First-principles data

MgMnVP2O8F2 (space group P-1), neutral Va(O) (site 4 of 4), 30-site supercell, all Δμ = 0 relative to the elemental phases | SOGGA (remark: doubtful: it includes the strain energy of another functional's geometry) | formation enthalpy: 4.43 eV
(101) Rb2OsO4 surface (space group I-42m), 15.2-Å-thick slab | MS1 | computed minimum vertical band gap: 1.292 eV
Ti2MoC2Si (space group P63mc), neutral v(C) (next to 6 Ti), 48-site supercell, all Δμ = 0 relative to the elemental phases | HSE (remark: doubtful: it includes the strain energy of another functional's geometry) | formation enthalpy: 2.16 eV
Sr6IrRhC6P4N2 (space group Pm) | PET-OMat-S (machine-learned potential) | aggregate shear-wave velocity VS: 1.988 km s⁻¹ | θD from the mean sound velocity: 235.8 K
W2Mo, (101)-oriented slab, approximately 12 Å thick, {310} in cubic notation, with chromium replacing the outermost tungsten | GGA-PBEsol | computed Eg: 0.00 eV
(10-11) KTaO3 surface (space group R-3), 13.6-Å-thick slab | MS0 | ionization energy: 5.94 eV
(110) MnIrCoAl surface (space group F-43m), 6.2-Å-thick slab | GGA-PBEsol | mean nearest-neighbor separation: 2.461 Å | geometric slab thickness excluding atomic radii: 4.314 Å | shortest interatomic distance d_min: 2.371 Å
Y2ScGe2 (space group P4/mbm), (100) surface, 10.9 Å film | HISS | computed Eg: 0.00 eV
(110) IrIn3 surface (space group Pnma), 13.9-Å-thick slab | vdW-DF-C09 | electronic DOS in a window of about ±0.2 eV centered on the Fermi energy: 0.410 states/eV per atom
ScInAl2N4 (space group P3m1), neutral v(N) (next to 3 Al and 1 In), periodic cell with 32 atoms | DFT-LDA | computed HOMO-LUMO gap: 0.000 eV
CuAl3As2Se2 (space group P-4m2), Sb(As), on 1 of 8 sublattice sites | r²SCAN | lattice constant a: 4.001 Å | unit-cell parameter c: 11.30 Å | mean dopant-site bond length (CN = 4): 2.593 Å | per-atom volume change ΔV/V0: 1.711 %
Sr2SnO4 (space group P42/ncm), Pd substituting for Sn, 1 in 4 | DFT-LDA (remark: doubtful: it includes the strain energy of another functional's geometry) | ΔE_sub: 3.60 eV
BaSrPt2In4 (space group P-1) | DFT-LDA | electronic DOS in a window of about ±0.4 eV centered on the Fermi energy: 0.425 states/eV per atom
(010) Cd4HgSeTe4 surface (space group Cm), 9.1-Å-thick slab | HISS | E_vac − E_CBM: 3.78 eV
ZnV2O6 (space group Amm2) | GGA-PBEsol (remark: doubtful) | harmonic average of the effective mass of holes over crystal directions: 1.651 m_0
(101) Mg2GeSe4 surface (space group I-42m), 5.2-Å-thick slab | TASK | computed Eg: 3.22 eV [experiment: bulk Mg2GeSe4 (orthorhombic, Pnma): band gap 2.02 eV (single crystal)]